Computed values

With BLYP, we obtain for Zr4Ta4SiGe3 [Pm] a density of states within about 0.4 eV of the Fermi level of 0.560 states/eV per atom.
Calculations on TiAl6 [C2/m] with PBEsol yield a bulk modulus of 91 GPa.
With r2SCAN, we obtain for SrMgZnF6 [P312] a computed smallest direct gap of 6.155 eV.
With r2SCAN, we obtain for Ag2SbGaSe4 [Aem2] a computed band gap of 0.76 eV.
Calculations on KAgH3 [I4/mmm] with LDA (remark: doubtful: the gap is so narrow that the bands may be inverted) yield a hole mass (harmonic mean over directions) of 0.174 m_e.
With PBEsol, we obtain for Ta3WSi3 [R3m] a density of states within about 0.2 eV of the Fermi level of 0.551 states/eV per atom.
With HSE06, we obtain for V3Mo5 [Im-3m] (remark: doubtful: it includes the strain energy of another functional's geometry) a formation energy of -0.14 eV/atom.
In experiments on Ga0.6In0.4P (alloy, F-43m), the optical gap is 1.85 eV (continuous film 3-3.5 nm thick on GaP(111), ion-implanted and annealed, light absorption edge extrapolation). Calculations on In2Ga3P5 [Cm] (on the lattice of In2Ga3As5) with r2SCAN yield a computed band gap of 0.80 eV.